Simulation summary

HISS + one-dimensional multiphonon theory with HSE06 coupling predicts that interstitial boron (Bᵢ) in zinc blende SiGe (alloy with ordered site occupancy, spin-only moment 1 μ_B at charge state 0, 0 μ_B at charge state -1, higher-energy metastable configuration at charge state -1) (remark: one charge is never the lowest (negative U); a lower electronic state was found; such values missed their lab check badly, and real capture can be far faster) has a direct multiphonon-emission cross section for conduction-band electron capture at 300 K, q = 0 of 8.1e-15 cm².
HISS + one-dimensional multiphonon theory with HSE06 coupling predicts that a fluorine–vacancy defect pair (F(N)–V(Ga)) in wurtzite GaN (space group P6₃mc, No. 186) (total magnetization (μB): 2 for q = +1, 1 for q = 0) (remark: the spin is unsure; from an extrapolated curve; such values missed their lab check badly, and real capture can be far faster) has a direct NMP hole capture cross section, 300 K, charge state 0 of 1.2e-17 cm².
HSE06 + one-dimensional multiphonon theory predicts that hafnium-site ruthenium (Ru(Hf)) in monoclinic HfO₂ (total magnetization (μB): 1 for q = -1, 0 for q = -2) (remark: depends on where the coupling is taken; such values missed their lab check badly, and real capture can be far faster) has a direct multiphonon-emission cross section for conduction-band electron capture at 300 K, q = -1 of 7.3e-23 cm², a direct multiphonon-emission cross section for conduction-band electron capture at 150 K, q = -1 of 1e-23 cm², a direct multiphonon-emission cross section for conduction-band electron capture at 450 K, q = -1 of 2.4e-22 cm², an electron trapping coefficient at 300 K via direct multiphonon emission, trap charge state -1 prior to capture of 6.8e-16 cm³/s and a thermal activation energy of σn near 300 K, electron capture at q = -1 of 0.08 eV.
HSE06 + one-dimensional multiphonon theory gives silicon-site gold (Au(Si)) in beta-Si₃N₄ (space group P6₃/m, No. 176) (spin-polarized, total moment 0 μB at charge state -1 and 1 μB at charge state -2, not the lowest-energy structure but a metastable one at charge state -2) (remark: the spin is unsure; from an extrapolated curve; other routes probably dominate; such values missed their lab check badly, and real capture can be far faster) a direct NMP hole capture cross section, 300 K, charge state -2 of 1.9e-21 cm², a direct NMP hole capture cross section, 150 K, charge state -2 of 1.2e-21 cm², a direct NMP hole capture cross section, 450 K, charge state -2 of 5.6e-21 cm², a Cp (300 K, direct multiphonon capture, defect charge q = -2 before capture) of 2.2e-14 cm³/s and an Ea(σp) near 300 K, q = -2 before capture of 0.05 eV.
HSE06 + one-dimensional multiphonon theory predicts that indium-site tungsten (W(In)) in InGaZnO₄ (space group P2/m, No. 10) (cation-ordered structure, In site coordinated by 6 O, average distance 2.19 Å, total magnetic moment 1 μB for q = +2 and 2 μB for q = +1) (remark: other routes probably dominate; such values missed their lab check badly, and real capture can be far faster) has a direct multiphonon-emission cross section for conduction-band electron capture at 300 K, q = +2 of 1.2e-15 cm², a direct multiphonon-emission cross section for conduction-band electron capture at 150 K, q = +2 of 1.1e-15 cm², a direct multiphonon-emission cross section for conduction-band electron capture at 450 K, q = +2 of 1.3e-15 cm², an electron trapping coefficient at 300 K via direct multiphonon emission, trap charge state +2 prior to capture of 2.7e-08 cm³/s and a thermal activation energy of σn near 300 K, electron capture at q = +2 of 0.01 eV.
HSE06 + one-dimensional multiphonon theory predicts that a phosphorus-site vacancy (V(P)) in zinc blende InP (space group F-43m, No. 216) (total magnetization (μB): 0 for q = +1, 1 for q = 0) (remark: one charge is never the lowest (negative U); other routes probably dominate; such values missed their lab check badly, and real capture can be far faster) has a direct multiphonon-emission cross section for conduction-band electron capture at 300 K, q = +1 of 2.7e-15 cm², a direct multiphonon-emission cross section for conduction-band electron capture at 150 K, q = +1 of 1e-15 cm², a direct multiphonon-emission cross section for conduction-band electron capture at 450 K, q = +1 of 3.1e-15 cm², an electron trapping coefficient at 300 K via direct multiphonon emission, trap charge state +1 prior to capture of 1.1e-07 cm³/s and a thermal activation energy of σn near 300 K, electron capture at q = +1 of 0.02 eV.
HSE06 + one-dimensional multiphonon theory predicts that aluminum-site phosphorus (P(Al)) in α-Al₂O₃ (total magnetization (μB): 1 for q = -3, 0 for q = -4) (remark: one charge is never the lowest (negative U); an unsure charge correction; the repulsion is overstated; such values missed their lab check badly, and real capture can be far faster) has a direct multiphonon-emission cross section for conduction-band electron capture at 300 K, q = -3 of 1.4e-22 cm², a direct multiphonon-emission cross section for conduction-band electron capture at 150 K, q = -3 of 1.1e-24 cm², a direct multiphonon-emission cross section for conduction-band electron capture at 450 K, q = -3 of 1.5e-21 cm², an electron trapping coefficient at 300 K via direct multiphonon emission, trap charge state -3 prior to capture of 2.6e-15 cm³/s and a thermal activation energy of σn near 300 K, electron capture at q = -3 of 0.17 eV.
HSE06 + one-dimensional multiphonon theory gives a boron–hydrogen defect pair (B(Si)–Hᵢ) in α-quartz SiO₂ (total magnetization (μB): 1 for q = -1, 0 for q = -2) (remark: one charge is never the lowest (negative U); it has rearranged away from the named sites; the pair isn't bound at some charges; one vibration describes it poorly; the repulsion is overstated; depends on where the coupling is taken; such values missed their lab check badly, and real capture can be far faster) a direct multiphonon-emission cross section for conduction-band electron capture at 300 K, q = -1 of 1.7e-18 cm², a direct multiphonon-emission cross section for conduction-band electron capture at 150 K, q = -1 of 6e-20 cm², a direct multiphonon-emission cross section for conduction-band electron capture at 450 K, q = -1 of 8.6e-18 cm², an electron trapping coefficient at 300 K via direct multiphonon emission, trap charge state -1 prior to capture of 2.9e-11 cm³/s and a thermal activation energy of σn near 300 K, electron capture at q = -1 of 0.11 eV.
r²SCAN + one-dimensional multiphonon theory with HSE06 coupling predicts that gallium-site iridium (Ir(Ga)) in CuAu-I ordered InGaAs₂ (space group P-4m2, No. 115) (total magnetization (μB): 1 for q = +1, 2 for q = 0) (remark: the spin is unsure; one charge would lose its carrier to a band; from an extrapolated curve; such values missed their lab check badly, and real capture can be far faster) has a direct NMP hole capture cross section, 300 K, charge state 0 of 2.6e-15 cm².
HSE06 + one-dimensional multiphonon theory predicts that interstitial boron (Bᵢ) in diamond cubic Si (total magnetization (μB): 0 for q = +1, 1 for q = 0) (remark: one charge is never the lowest (negative U); the carrier changes its orbital on the way; such values missed their lab check badly, and real capture can be far faster) has a direct NMP hole capture cross section, 300 K, charge state 0 of 9.9e-17 cm², a direct NMP hole capture cross section, 150 K, charge state 0 of 2.5e-17 cm², a direct NMP hole capture cross section, 450 K, charge state 0 of 2.2e-16 cm², a Cp (300 K, direct multiphonon capture, defect charge q = 0 before capture) of 1.5e-09 cm³/s and an Ea(σp) near 300 K, q = 0 before capture of 0.05 eV.
r²SCAN + one-dimensional multiphonon theory with HSE06 coupling gives Re on Zr's site in monoclinic ZrO2 (space group P21/c) (net spin 2 μB at charge +1 and 3 μB at charge 0) (remark: a lower electronic state was found; the host also self-traps holes; from an extrapolated curve; such values missed their lab check badly, and real capture can be far faster) a direct NMP hole capture cross section, 300 K, charge state 0 of 5.1e-19 cm².
DD-r²SCAN + one-dimensional multiphonon theory with HSE06 coupling predicts that indium-site bismuth (Bi(In)) in cubic In₂O₃ (In sublattice position coordinated by 6 O atoms, mean separation 2.19 Å, total spin magnetization 1 μB (charge state +1), 0 μB (charge state 0)) (remark: the host also self-traps holes; such values missed their lab check badly, and real capture can be far faster) has a direct NMP hole capture cross section, 300 K, charge state 0 of 9.5e-23 cm².